Simulation summary

According to DFT-r2SCAN, Lu3Ir (space group Pnma) has an enthalpy of formation of -0.7 eV/atom.
At the DFT-r2SCAN level, CeCdPN (space group R-3m) shows a conduction-band effective mass parallel to the ab plane of 7.0 mₑ and an electron effective mass me* along the c direction of 1.7 mₑ.
At the DFT-r2SCAN level, ordered SrMg0.5Zn0.5Au (space group Ibam) shows a fraction of daylight transmitted by a 10-nm-thick film of 31 %, a spectral width of the indefinite-permittivity range of 0.00 eV and a mean interband ε″ (800–2500 nm) of 23.
At the r2SCAN+rVV10 level, Ca6PtAs2 (space group P-62m) shows a ρλ along the worst axis of 130 ×10⁻¹⁶ Ω m² and a degree of spin polarization of the current of 16 %.